First-principles data

PBE0-D3(BJ) gives the gas-phase reaction MoO2(OEt)2 → MoO2(OEt) + OEt (remark: not checked against measurements) a ΔH$_{diss}$(298 K) of the bond of 390.5 kJ mol⁻¹ and a ΔrS(298 K, 1 bar) of 201 J/(mol K).